Computed values

| compound | space group | case | method | E$_{vac}$ − E$_F$ [eV] | experimental value |
|---|---|---|---|---|---|
| Ga$_2$Rh$_2$Ba | #139 | (105) facet | r2SCAN | 3.05 | - |
| Mo2Be | I4/mcm | (001) surface | r2SCAN | 4.90 | - |
| Ni2TiIn | Fm-3m | (311) surface, no spin | r2SCAN | 4.11 | - |
| Ti$_5$N$_2$ | #15 | (310) facet | r2SCAN | 3.66 | - |
| NiSc | #221 | (211) facet, no spin | PBEsol | 3.33 | - |
| Sn$_4$InTe$_5$ | #166 | (10$\bar{1}$7) facet | r²SCAN+rVV10 | 4.42 | - |
| hexagonal vanadium diboride | - | (10$\bar{1}$1) facet | r2SCAN | 4.68 | VB2 (P6/mmm): work function = 3.95 eV (thermionic constant term, thermionic emission) |
| Sc2PdAl | Fm-3m | (331) surface | r2SCAN | 3.62 | - |
| Th2Rh2Cd | P4/mbm | (211) surface | r²SCAN+rVV10 | 3.38 | - |
| Ag$_3$Ca$_5$ | #140 | (102) facet | r2SCAN | 2.90 | - |
| Sc$_8$C$_2$N$_3$ | #12 | (221) facet | r2SCAN | 2.83 | - |
| Sn$_2$AlZr$_5$ | #140 | (411) facet | PBEsol | 3.91 | - |
| MnCuKSe$_3$ | #11 | (110) facet | r2SCAN | 4.49 | - |
| Sc2Rh3Ge5 | C2/c | (001) surface | PBEsol | 4.43 | - |
| Au$_4$PdMg | #12 | (100) facet | r2SCAN | 4.82 | - |
| In$_4$HgTe$_3$ | #12 | (10$\bar{1}$) facet | r²SCAN+rVV10 | 4.43 | - |